Task: estimate the rVV10 result for nickel diselenide (NiSe2) (R-3m) (fixed NiS2 cell).
Answer: mean distance to the nearest neighbour 2.359 Å and mean distance from the Se site to its 3 nearest neighbours 2.359 Å

Task: estimate the r²SCAN result for PdNbNO (P4/nmm) (fixed NbNiNO cell).
Answer: mean distance to the nearest neighbour 2.203 Å and mean distance from the Pd site to its 8 nearest neighbours 2.331 Å

Task: estimate the r²SCAN result for SnCuSb2 (I-42d) (+1.5% biaxial strain in (001), no Poisson relaxation).
Answer: mean distance to the nearest neighbour 2.633 Å, shortest distance from Sb to its first shell of neighbours 2.553 Å and longest distance from Sb to its first shell of neighbours 2.553 Å

Task: estimate the HSE result for HgCd5S3Te3 (Cm) (+1.6% biaxial strain in (001), no Poisson relaxation).
Answer: mean distance to the nearest neighbour 2.656 Å, shortest distance from Hg to its first shell of neighbours 2.657 Å and longest distance from Hg to its first shell of neighbours 2.802 Å

Q: What does r²SCAN give for NiTi (P-3) (+1% uniaxial strain along [0001], other dimensions held)?
A: The mean distance to the nearest neighbour is 2.468 Å, the shortest distance from Ti to its first shell of neighbours is 2.391 Å and the longest distance from Ti to its first shell of neighbours is 3.216 Å.

Q: What does r²SCAN give for TaMg3O4 (Cmmm) (fixed Mg3VO4 cell)?
A: The mean distance to the nearest neighbour is 2.066 Å and the mean distance from the Ta site to its 6 nearest neighbours is 2.210 Å.

Task: estimate the r²SCAN result for Cu3Pd4Pt (Pmmm) (fixed PtAu4Cu3 cell).
Answer: mean distance to the nearest neighbour 2.729 Å and mean distance from the Pd site to its 12 nearest neighbours 2.775 Å

Q: What does GGA-PBEsol give for In5GaAl2Sb8 (Cm) (+3% biaxial strain in the (001) plane, other dimensions held)?
A: The mean distance to the nearest neighbour is 2.913 Å, the shortest distance from Ga to its first shell of neighbours is 2.781 Å and the longest distance from Ga to its first shell of neighbours is 3.922 Å.